compound & space group & system & method & remark & result \\
\hline
isolated neutral F–Cr atom pair & - & lowest electronic state found, relative to the separate atoms & scalar-relativistic LDA & not checked against measurements & two-body interaction energy at 0.9 Å separation 45.07 eV; two-body interaction energy at 1 Å separation 26.11 eV; two-body interaction energy at 1.1 Å separation 13.86 eV; two-body interaction energy at 1.2 Å separation 5.577 eV; two-body interaction energy at 1.3 Å separation 0.224 eV; two-body interaction energy at 1.4 Å separation -2.972 eV \\
the reaction CHCHCHCHCHCHCHC* → CHCHCHCH* + CHCHCHC* on Al-terminated θ-CuAl2(001) & - & - & rev-vdW-DF2 & this method missed its lab check & reaction barrier measured from the adsorbed reactant 1.50 eV \\
gaseous AlF3(NHMe2) & - & name: (dimethylamine)trifluoroaluminium & ωB97M-V//ωB97X-D3(BJ) & the ion is at best metastable & Al 3s weight in the excess-electron MO of the fragmented anion 44 %; Al 3p weight in the excess-electron MO of the fragmented anion 33 %; F 2p weight in the excess-electron MO of the fragmented anion 12 %; contribution from outside the free atoms' occupied shells to the added electron's orbital in the fragmented anion 8 %; RMS radius of the excess-electron orbital in the fragmented anion 1.9 Å \\
c-elemental silicon & - & defect pair of a vacancy and an interstitial Li atom, charge +1, spin 1, about Cs symmetry, nucleus: Si with 3 Si at 2.35 to 2.36 Å, 3.97 Å from the atom with the most spin & r2SCAN on HSE06 geometries & rough, as it's sensitive to the k-mesh; the isotropic part lacks core polarization & isotropic part of the ²⁹Si hyperfine tensor 3.87 MHz; ²⁹Si dipolar hyperfine coupling T (A∥ = a_iso + 2T) 6.19 MHz \\
gaseous SiEt(NMe2)3 & - & name: tris(dimethylamino)(ethyl)silane & ωB97M-V without VV10//ωB97X-D3(BJ) & - & permanent dipole moment (PDM) 0.40 D \\
otherwise H-covered 4H-SiC(000-1) with bilayer steps & - & reaction SiH2Cl2(g) → SiH2Cl* + Cl* (dissociative adsorption) at two neighbouring atoms of a step's edge (bare Si and bare Si), 2.62 nm² cell & HSE06-D3(BJ)//r2SCAN+rVV10 & not checked against measurements; a structure isn't fully relaxed; its electronic state is in doubt & reaction energy from separated reactants to product -3.59 eV \\
Li2AgGe (lithium silver germanide) & R-3m & r2SCAN structure & r2SCAN & - & ballistic conductance per unit area across the (0001) plane 0.176 ×10¹⁵ S/m²; ballistic conductance per unit area across the (10-10) plane 0.397 ×10¹⁵ S/m²; ballistic conductance per unit area across the (11-20) plane 0.388 ×10¹⁵ S/m²; ballistic conductance per unit area across the (10-11) plane 0.396 ×10¹⁵ S/m² \\
perovskite SrHfO3 with 2 Al for Hf and 1 O vacancy in 8 formula units & - & lowest arrangement found, stress-free, space group Amm2 & PBEsol & not checked against measurements & calculated band gap Eg 3.35 eV \\
gaseous Ti(OEt)2 & - & name: diethoxotitanium & binary-encounter-Bethe (BEB) theory on Hartree-Fock orbitals with an ωB97M-V threshold & not checked against measurements; Hartree-Fock's electronic state may differ from DFT's & total ionisation cross section σ_ion for 50 eV electrons 16.0 Å²; total ionisation cross section σ_ion for 70 eV electrons 17.3 Å²; total ionisation cross section σ_ion for 100 eV electrons 17.2 Å²; total ionisation cross section σ_ion for 200 eV electrons 14.1 Å²; total ionisation cross section σ_ion for 500 eV electrons 8.49 Å²; total ionisation cross section σ_ion for 1000 eV electrons 5.20 Å² \\
a-Ga2O3 & - & Ga atom (with a share of the trapped electrons; neighbours O at 1.87, 1.87 and 1.97 Å; nearest metal Ga at 2.45 Å; 1.27 Å from the defect) at an O vacancy (charge 0; the missing O was bonded to 3 Ga; nearest metals Ga at 1.3 Å, Ga at 1.7 Å, Ga at 3.0 Å, Ga at 3.2 Å and Ga at 3.3 Å) & r2SCAN & a learned potential made the glass; includes a lasting rearrangement of the glass & excess s-electron population in the atomic sphere over that of the same atom in the absence of the defect 0.13 \\
CrB-type ScSi & Cmcm & r2SCAN structure, axes c < a < b & LAK & - & ballistic conductance per unit area across the (111) plane 0.610 ×10¹⁵ S/m² \\
first transition state in the aqueous cleavage of the Si-N bond of Si(OH)2F-NHSiH3 (a cluster model of silicon nitride) by F⁻ & - & 3 further explicit waters, etchant at 1 mol/L, associative path; at this point: Si-F forms & ωB97M-V/SMD//B3LYP-D4 & - & Wiberg bond index of the Si–N bond to the leaving group 0.78; IAO net charge q(Si) of the central atom 1.92 e; IAO atomic charge on the departing N atom -1.20 e; forming-bond Si–F Wiberg index 0.14 \\
rutile germanium oxide & - & Ga dopant on a Ge site, charge -1, atom: Ge with 6 O at 1.85 to 1.92 Å, 2.9 Å from the defect & HSE06 ΔSCF on r2SCAN geometries & such values missed their lab check & Ge 2p binding energy shift with respect to the pristine bulk -0.47 eV \\
amorphous In-Zn-O with In:Zn = 1:2 & - & O atom (bonded to 3 In; 1.83 Å from the defect) at interstitial H (charge +1; as a hydroxyl; nearest metals Zn at 2.5 Å, Zn at 2.5 Å, In at 2.7 Å, In at 2.9 Å and Zn at 3.1 Å) & HSE06 on r2SCAN geometries & such values missed their lab check; a learned potential made the glass; includes a lasting rearrangement of the glass & C_Q(¹⁷O) 3.10 MHz \\
amorphous Ga-Zn oxide (Ga:Zn = 1:2) & - & Zn atom (bonded to 4 O; 3.41 Å from the defect) at an O vacancy (charge +2; the missing O was bonded to 2 Ga and 2 Zn; nearest metals Ga at 2.1 Å, Zn at 2.4 Å, Zn at 2.8 Å, Ga at 3.0 Å and Zn at 3.4 Å) & LAK on r2SCAN geometries & such values missed their lab check; a learned potential made the glass; includes a lasting rearrangement of the glass & C_Q(⁶⁷Zn) 25.1 MHz \\
amorphous SiO2 with 4.1×10¹⁴ OH/cm² & - & reaction O-H* + SiMe2(nOct)(NMe2) → O-SiMe2(nOct)* + HNMe2 (SiMe2(nOct)(NMe2) = (dimethylamino)dimethyl(octyl)silane), 2.90 nm² cell, gas at 10 Pa & transition-state theory on rev-vdW-DF2//r2SCAN+rVV10 & this method missed its lab check on sticking probabilities; a lower path may exist; crowded by its periodic images; no saddle was found; one patch of a glass that a learned potential made; the slab has a lower form & common logarithm of the net per-site reaction rate in s⁻¹ at 150 °C, competition from other reactions ignored 1.0; common logarithm of the net per-site reaction rate in s⁻¹ at 250 °C, competition from other reactions ignored 0.2; common logarithm of the net per-site reaction rate in s⁻¹ at 350 °C, competition from other reactions ignored -0.4; common logarithm of the net per-site reaction rate in s⁻¹ at 450 °C, competition from other reactions ignored -0.8 \\